Formula & Symmetry & System & experiment & Method & Remark & Result \\
\hline
Hf$_{2}$Sn & Cmmm, No. 65 & +2% biaxial strain parallel to (100), zero out-of-plane strain & - & DFT (PBEsol) & without LO-TO splitting & highest-frequency Γ mode without LO–TO splitting 166 cm^-1 \\
Ca$_{3}$In$_{2}$Al & Cmmm, No. 65 & lattice parameters set to Ca$_{3}$In$_{2}$Sn values & - & r2SCAN meta-GGA & - & average DOS within approximately ±0.2 eV of the Fermi level 0.430 states/eV per atom; Drude plasma energy ħω_p averaged over directions 6.061 eV; direction-averaged resistivity scaling figure of merit (ρ$_{0λ}$) 12.92 10⁻¹⁶ Ω m² \\
SrAl2PtPb & I4mm & - & - & DFT (PBEsol) & - & second-order elastic constant C$_{33}$ 107.8 GPa; second-order elastic constant C$_{44}$ 31.40 GPa; Poisson's ratio ν$_{H}$ in the Hill approximation 0.312; longitudinal wave velocity of the polycrystalline aggregate 3.759 km/s; polycrystalline shear wave velocity 1.965 km/s; Debye temperature (elastic) 231.6 K \\
SOD-MgO & - & - & MgO (rock-salt, Fm-3m): band gap = 7.8 eV (approximate) & GW (G0W0 from HSE06) & - & computed minimum direct band gap 5.918 eV \\
AgAlSnSe$_{4}$ & I$\bar{4}$, No. 82 & - & AgAlSnSe4 (tetragonal): band gap = 1.85 eV & DD-RSH-CAM & - & computed VBM–CBM gap 2.45 eV \\
LiTiNO & Pmmn, No. 59 & - & - & HSE06 hybrid DFT & - & computed VBM–CBM gap 2.16 eV \\
Ca$_{2}$SnGeSe$_{4}$ & P2/m, No. 10 & ε$_{biax}$ = -2.25% in the (001) plane & - & MACE-MPA-0 (machine-learned potential) & without LO-TO splitting & highest-frequency Γ mode without LO–TO splitting 205 cm^-1 \\
Ir$_{4}$Mg$_{4}$AlB & C2/m, No. 12 & - & - & HSE06 hybrid DFT & - & average DOS within approximately ±0.2 eV of the Fermi level 0.272 states/eV per atom \\
Rb$_{2}$PdCl$_{4}$ & P4/mmm, No. 123 & - & - & LAK & doubtful & orientationally averaged effective hole mass (harmonic average) 3.214 mₑ \\
CsBaBr$_{3}$ & Pnma, No. 62 & - & - & AM05 & - & orientationally averaged effective hole mass (harmonic average) 1.697 mₑ \\
Ba$_{2}$LaTaO$_{6}$ & R$\bar{3}$, No. 148 & ε$_{biax}$ = -2.4% in the (10$\bar{1}$0) plane & - & TASK & - & computed VBM–CBM gap 4.87 eV \\
Rb$_{2}$K$_{3}$AgO$_{2}$Te & Pmm2, No. 25 & +3% biaxial strain parallel to (100), zero out-of-plane strain & - & r2SCAN meta-GGA & - & mean NN distance 2.640 Å; minimum first-shell coordination distance d$_{min}$ of K 2.707 Å; first-shell K bond distance (max.) 2.864 Å \\
MgCd$_{2}$ZnTe$_{4}$ & I$\bar{4}$, No. 82 & - & - & DFT (PBEsol) & - & orientationally averaged effective hole mass (harmonic average) 0.220 mₑ; Hill shear modulus 15.18 GPa; modulus of elasticity (Hill average) 40.64 GPa; second-order elastic constant C$_{11}$ 54.21 GPa; second-order elastic constant C$_{12}$ 35.55 GPa \\
1T-VSe2 & P-3m1 & +1.6% biaxial strain in the (0001) plane, other dimensions held & - & SCAN & - & magnetization M 0.35 μB per atom \\
CoAl$_{2}$Cu & P4/mmm, No. 123 & - & - & DFT (PBEsol) & - & magnetization M 0.09 μB per atom \\
ReB2-type RuB$_{2}$ & P6$_{3}$/mmc, No. 194 & under uniaxial strain of +2% in the [0001] direction, other dimensions fixed & - & DFT-LDA & doubtful & average DOS within approximately ±0.2 eV of the Fermi level 0.359 states/eV per atom \\
Zn$_{2}$TeSe & Cm, No. 8 & ε$_{biax}$ = +0.8% in the (001) plane & unstrained ZnSe0.5Te0.5 (alloy, F-43m): band gap = 2.12 eV & HSE06 hybrid DFT & - & computed VBM–CBM gap 2.06 eV \\
B$_{2}$Al$_{4}$N$_{5}$P & P3m1, No. 156 & - & - & r2SCAN meta-GGA & - & computed VBM–CBM gap 0.00 eV \\
K$_{3}$NaTe$_{2}$ & P$\bar{4}$m2, No. 115 & - & - & SevenNet-0 (machine-learned potential) & without LO-TO splitting & highest-frequency Γ mode without LO–TO splitting 133 cm^-1 \\
SrAgO2 & P4/mmm & - & - & r2SCAN meta-GGA & - & lattice constant a 4.199 Å; unit-cell edge length c 3.360 Å; volumetric mass density 6.378 g cm⁻³; mean NN distance 2.247 Å; minimum first-shell coordination distance d$_{min}$ of Sr 2.689 Å; first-shell Sr bond distance (max.) 2.689 Å \\
ScZrRuFe & F$\bar{4}$3m, No. 216 & - & - & AM05+SOC & - & average DOS within approximately ±0.2 eV of the Fermi level 0.876 states/eV per atom \\
TaNbP$_{2}$O$_{10}$ & Amm2, No. 38 & - & - & WC & - & heat of formation -2.38 eV/atom \\
RuSi & Cmcm, No. 63 & - & - & r2SCAN meta-GGA & - & average DOS within approximately ±0.2 eV of the Fermi level 0.693 states/eV per atom; mean Fermi speed 4.559 10⁵ m/s; Drude plasma energy ħω_p averaged over directions 6.008 eV; direction-averaged resistivity scaling figure of merit (ρ$_{0λ}$) 8.390 10⁻¹⁶ Ω m² \\
Cu$_{2}$AgAl$_{3}$ & P4/mmm, No. 123 & - & - & HSE06 hybrid DFT & - & average DOS within approximately ±0.2 eV of the Fermi level 0.265 states/eV per atom \\
TiNiGe & Pnma & -1.5% biaxial strain in the (001) plane & - & PET-OMat-S+D3(BJ) (machine-learned potential) & without LO-TO splitting & highest-frequency Γ mode without LO–TO splitting 336 cm^-1 \\
Y$_{2}$Ir$_{2}$Ga & Immm, No. 71 & - & - & SevenNet-0 (machine-learned potential) & - & Hill shear modulus 27.95 GPa; modulus of elasticity (Hill average) 78.06 GPa; Poisson's ratio ν$_{H}$ in the Hill approximation 0.397; longitudinal wave velocity of the polycrystalline aggregate 3.993 km/s; polycrystalline shear wave velocity 1.652 km/s; Debye temperature (elastic) 203.4 K \\
TiPtSi & F$\bar{4}$3m, No. 216 & - & - & r2SCAN meta-GGA & - & lattice constant a 5.871 Å; volumetric mass density 8.898 g cm⁻³; mean NN distance 2.542 Å; mean nearest-neighbour (NN) distance of silicon for a coordination number of 4 2.542 Å \\
CaMgZn$_{2}$Al & I$\bar{4}$m2, No. 119 & ε$_{biax}$ = +0.75% in the (001) plane & - & r²SCAN+D3(BJ)-ATM & - & average volume per atom 20.4 Å^3/atom \\
LaRhBN & P4/nmm, No. 129 & - & - & MACE-MPA-0 (machine-learned potential) & - & heat of formation -1.22 eV/atom \\
Pb2Zn2S3Te & P3m1 & - & - & MACE-MPA-0 (machine-learned potential) & - & average volume per atom 28.6 Å^3/atom \\
PVO$_{4}$ & I4$_{1}$/amd, No. 141 & - & - & PBEsol+DMFT & - & computed VBM–CBM gap 1.59 eV \\
LiClF$_{2}$ & C2/m, No. 12 & - & - & r2SCAN meta-GGA & - & heat of formation -1.73 eV/atom \\